Calculated properties

* alpha′-Ga₂S₃ (space group Cc): a calculation of effective masses (r2SCAN on HSE06's structure, without spin-orbit coupling) density-of-states mass of the electrons 0.30 mₑ, density-of-states mass of the holes 3.29 mₑ, mean hole mass 1.55 mₑ, electrons' least distance to the next band, among the states near their edge 0.47 eV, electron mass in the lightest direction 0.23 mₑ, electron mass in the heaviest direction 0.37 mₑ
* monoclinic WYN₃ (space group C2/c): r2SCAN density-of-states mass of the electrons 4.47 mₑ, density-of-states mass of the holes 1.74 mₑ, electrons' least distance to the next band, among the states near their edge 0.00 eV, electron mass in the lightest direction 1.23 mₑ, electron mass in the heaviest direction 4.04 mₑ, distance from the electrons' edge to the other spin's 0.00 eV
* BeP2N4 (space group Fd-3m): a calculation of effective masses (r2SCAN on HSE06's structure, without spin-orbit coupling) density-of-states mass of the electrons 1.01 mₑ, density-of-states mass of the holes 6.04 mₑ, mean hole mass 0.82 mₑ, electrons' least distance to the next band, among the states near their edge 0.00 eV, electron mass in the lightest direction 0.48 mₑ, electron mass in the heaviest direction 0.48 mₑ
* zircon-type TiSiO₄: a calculation of effective masses (r2SCAN on HSE06's structure, without spin-orbit coupling) density-of-states mass of the electrons 17.22 mₑ, density-of-states mass of the holes 2.16 mₑ, mean hole mass 1.95 mₑ, electrons' least distance to the next band, among the states near their edge 0.00 eV, electron mass in the lightest direction 4.72 mₑ, electron mass in the heaviest direction 7.90 mₑ